## ScGaAl₂O₆ (P3̄m1), uniaxially strained by +3% along [0001], zero transverse strain
PBE0 results
calculated smallest direct gap: 5.736 eV

## Sb₄As₂TeS₃ (Cm), +1.6% uniaxial strain parallel to [010]
rev-vdW-DF2 results
remark: doubtful: the gap is so narrow that the bands may be crossed or inverted
calculated smallest direct gap: 0.116 eV

## C₁₀H₅FN₂ (P1̄), pressurized to 1.5 GPa
HSE06+D3(BJ) results
remark: doubtful: the cell isn't fully relaxed
calculated smallest direct gap: 3.095 eV

## SiGe₄C₃ (I4̄2m), +4.5% (100) biaxial strain
HSEsol results
calculated smallest direct gap: 0.775 eV

## AlHfTaO6 (P42nm)
evGW@r²SCAN results
calculated smallest direct gap: 5.196 eV

## In₆GaN₇ (R3), +1.2% uniaxial strain parallel to [11̄00]
hybrid DFT (HSE06) results
calculated smallest direct gap: 0.687 eV

## Ag₃NbS₃Se (R3m)
hybrid DFT (HSE06) results
calculated smallest direct gap: 2.905 eV
hole mass (harmonic mean over directions): 0.738 m_e

## Cs₃NaNb₄O₁₂ (Im3̄m)
DD-PBE0 results
calculated smallest direct gap: 2.442 eV

## CaAg₂S₂ (P3̄m1), pressurized to 20 GPa
DFT (LDA) results
calculated smallest direct gap: 0.930 eV

## SrPb₃Ti₄O₁₂ (Amm2)
HSE12 results
calculated smallest direct gap: 3.451 eV

## AlBN₂ (P3m1)
LAK results
calculated smallest direct gap: 5.928 eV

## ordered Si₀.₅Sn₀.₅ (P3̄m1)
DFT (r2SCAN) results
remark: doubtful
calculated smallest direct gap: 0.480 eV

## In₅AlP₄Sb₂ (Cm), -0.5% uniaxial strain parallel to [010]
hybrid DFT (HSE06) results
calculated smallest direct gap: 0.428 eV

## CsGeBiBr₆ (P312)
hybrid DFT (HSE06) results
calculated smallest direct gap: 3.582 eV
shear modulus (Hill average): 3.58 GPa
Young's modulus (Hill average): 9.66 GPa
elastic constant C11: 19.61 GPa
elastic constant C12: 12.09 GPa
elastic constant C13: 7.52 GPa

## CAtN (R3m)
HISS+SOC results
calculated smallest direct gap: 4.680 eV
hole mass (harmonic mean over directions): 0.817 m_e

## ZnS (P6₃mc)
vdW-DF2 results
calculated smallest direct gap: 2.048 eV
expt.: ZnS (β, F-43m): band gap = 3.6 eV (0 K)

## CsH₃Cd₂S₂O₁₀ (C2/m), in the CsH₃Cu₂S₂O₁₀ lattice
r²SCANh results
calculated smallest direct gap: 5.069 eV

## Mg₂TiO₄ (Imma), -0.8% (010) biaxial strain
hybrid DFT (HSE06) results
calculated smallest direct gap: 5.176 eV
energy relative to the unstrained cell: 1.451 meV/atom
mean in-plane stress, positive in tension: -2.427 GPa

## InSeS (C2/m)
vdW-DF2 results
calculated smallest direct gap: 0.398 eV

## FeC₆Ge₂N₆ (P3̄), in the FeC₆Sn₂N₆ lattice
hybrid DFT (HSE06) results
calculated smallest direct gap: 5.302 eV

## ordered Sr₀.₅Ca₀.₅Se₂ (P4/nbm)
HSE12s results
calculated smallest direct gap: 2.225 eV
median energy of the optical transitions: 5.936 eV

## C₁₆H₈N₂ (P1̄), pressurized to 3 GPa
HSE06+D3 results
calculated smallest direct gap: 1.953 eV
hole mass (harmonic mean over directions): 1.928 m_e

## Cs₂WCl₄I₂ (I4/mmm)
HISS+SOC results
remark: doubtful
calculated smallest direct gap: 1.780 eV

## Ar (Fm3̄m), pressurized to 4 GPa
PBEsol0 results
calculated smallest direct gap: 11.42 eV
expt.: Ar (fcc, Fm-3m) at ambient pressure: band gap = 14.2 eV

## LiHgSeH (R3̄m)
hybrid DFT (HSE06) results
calculated smallest direct gap: 1.812 eV

## Ba₃ZnO₄ (R3̄c)
hybrid DFT (HSE06) results
calculated smallest direct gap: 3.493 eV
hole mass (harmonic mean over directions): 1.044 m_e

## Mg₂ZnO₃ (I4/mmm), -1% (100) biaxial strain
mBJ results
calculated smallest direct gap: 5.623 eV

## NaCuSe (Cmme), -2% biaxial strain in the (001) plane
hybrid DFT (HSE06) results
calculated smallest direct gap: 3.171 eV
median energy of the optical transitions: 6.108 eV

## MgHgZn₂TeSe₃ (Cm), -1.5% (001) biaxial strain
DFT-PBEsol results
calculated smallest direct gap: 0.770 eV

## Ge₂Sn₃ZnO₆ (P4mm)
evGW@r²SCAN results
calculated smallest direct gap: 1.913 eV

## SrHfTeO6 (P312)
DFT (r2SCAN) results
calculated smallest direct gap: 3.628 eV

## LuOBiS₂ (P4/nmm)
r²SCAN+D3(BJ) results
calculated smallest direct gap: 0.914 eV